Computed values

According to r²SCAN + Landauer transport, Ti at the Σ3 (111)[1-10] symmetric tilt grain boundary in bcc Mo (substituting for Mo, 5.82 solute atoms per nm²) (remark: this method missed its lab check on pure metals' clean boundaries; the solute hardly binds there; the solute's site lies off the boundary plane; the functionals differ widely on the added resistance; may not be converged) has a specific resistance added to the clean boundary's of 0.122 fΩ m², a specific resistance of 0.909 fΩ m², a mean electron reflection probability of 52.4 % and a Landauer conductance per area of 0.5766 ×10¹⁵ S/m².
At the PBEsol + Landauer transport level, S segregated to the Σ11 (113)[1-10] symmetric tilt GB in face-centred cubic Rh (at interstitial sites, 2.78 atoms nm⁻² of solute) (remark: the same calculation in r2SCAN missed its lab check on pure metals' clean boundaries; may not be converged) shows a specific resistance added to the clean boundary's of 0.114 fΩ m², a specific resistance of 0.315 fΩ m², a mean electron reflection probability of 42.5 % and a Landauer conductance per area of 1.348 ×10¹⁵ S/m².
According to r²SCAN + Landauer transport, the S interstitial solute at the 70° (10 -6 -4 1)/(8 -6 -2 -9) asymmetric GB in hcp-Ru (MLFF-screened site, rank 25 out of 76 counting from the most stable, areal solute concentration 0.99 atoms/nm²) (remark: this method missed its lab check on pure metals' clean boundaries) has a specific resistance added to the clean boundary's of 0.095 fΩ m², a specific resistance of 0.855 fΩ m², a mean electron reflection probability (incident from the (10 -6 -4 1) grain) of 54.7 %, a mean electron reflection probability (incident from the (8 -6 -2 -9) grain) of 60.1 % and a Landauer conductance per area of 0.6718 ×10¹⁵ S/m².
At the PBEsol + Landauer transport level, the Mo-substituted Σ5 (310)[001] STGB (Al site) of CsCl-type NiAl (3.86 solute atoms/nm²) (remark: the same calculation in r2SCAN missed its lab check on pure metals' clean boundaries; may not be converged) shows a specific resistance added to the clean boundary's of 0.491 fΩ m², a specific resistance of 1.05 fΩ m², a mean electron reflection probability of 51.3 % and a Landauer conductance per area of 0.4898 ×10¹⁵ S/m².